Q: What does r2SCAN with spin–orbit coupling give for Ag2ZrTeO6 (R-3)?
A: The VB spin splitting is 0.00 meV, the α (VB spin splitting) is 0.00 eV Å, the spin-splitting energy ΔE (CB) is 0.00 meV and the CB spin-splitting coefficient α is 0.00 eV Å.

Task: estimate the r²SCAN result for cubic Laves phase YCo2 (Fd-3m).
Answer: position of the reflectivity dip 410 nm and dip reflectance 51 %

Task: estimate the r2SCAN+rVV10 result for Rb3Tm2BiTe6 (C2/m).
Answer: conduction-band effective mass at 8° from the normal to the (001) plane 0.64 mₑ, electron effective mass along the b axis 1.1 mₑ and conduction-band effective mass at 8° from the a axis 1.1 mₑ

Task: estimate the r²SCAN result for Pd₇Pt (Fm3̄m).
Answer: d ln M/d ln V 2.41 and bulk modulus (K) 190 GPa

Task: estimate the r2SCAN+U shifted to the HSE06 gap result for Nb₂WO₆ (P4₂/mnm).
Answer: refractive index at 589 nm (E ⊥ c) 2.74 and RI at 589 nm (along c) 2.30

Task: estimate the r2SCAN+rVV10 result for SnSeCl (P1̄).
Answer: average Bader volume of Sn 23.1 Å3, average Bader volume of Se 36.2 Å3 and average Bader volume of Cl 33.8 Å3

Q: What does r²SCAN give for AgZn(SO₄)₂ (C2/m)?
A: The avg. spin mag. moment per Ag (own + induced) is 1 μB.

Q: What does r²SCAN give for Mg₂NiGe₂ (C2/m)?
A: The shear modulus μ is 35.4 GPa, the elastic modulus (E) is 93.3 GPa, the Poisson ratio is 0.32, the crystallographic density D_x is 5.00 g/cm^3, the bulk modulus (K) is 85.1 GPa and the universal anisotropy factor A_U is 1.5.

Task: estimate the HSE06 result for Ba₄Bi₃InO₁₂ (Im3̄m).
Answer: calculated band gap 0.00 eV

Task: estimate the r²SCAN result for MgAg₂Al (Fm3̄m).
Answer: ε_2^inter(0.5 eV) 18, ε_2^inter(0.75 eV) 10, ε_2^inter(1 eV) 5.5, ε_2^inter(1.25 eV) 3.6, ε_2^inter(1.5 eV) 4.5 and ε_2^inter(2 eV) 30

Q: What does r²SCAN give for defect wurtzite C₂HN₃?
A: The E_f is 0.25 eV atom⁻¹.

Q: What does r²SCAN give for Zr₃Ru₂Si₄ (C2/m)?
A: The mean Bader effective charge Q_B of Zr is 1.57 e, the mean Bader effective charge Q_B of Ru is -1.33 e and the mean Bader effective charge Q_B of Si is -0.52 e.

Q: What does r2SCAN shifted to the HSE06 gap give for Li₄Mo₅O₁₇ (P1̄)?
A: The refractive index in the long-wavelength limit is 2.14, the ε_inf is 4.56, the optical constant n at 589 nm is 2.20, the birefringence Δn at long wavelengths is 0.178, the birefringence Δn at 589 nm is 0.195 and the Abbe's number is 23.

Q: What does r²SCAN give for ScPt₅Al₂ (I4/mmm)?
A: The E_f is -1.14 eV atom⁻¹.

Task: estimate the r²SCAN result for Cr₃RhIr₄ (I4/mmm) (remark: metallic, and in good metals electrons carry most of the heat).
Answer: Pugh's ratio B/G 1.51, compressional wave velocity 5.56 km s⁻¹, shear wave velocity 3.30 km s⁻¹, Debye-averaged speed of sound 3.65 km s⁻¹, θ_Debye 455 K and κ_L,min 1.2 W/m-K

Q: What does r²SCAN give for ScZrFeGe₂ (C2/m)?
A: The nearest-neighbour bond length d(Fe–Ge) is 2.34 Å, the nearest-neighbour bond length d(Sc–Ge) is 2.74 Å and the nearest-neighbour bond length d(Zr–Ge) is 2.80 Å.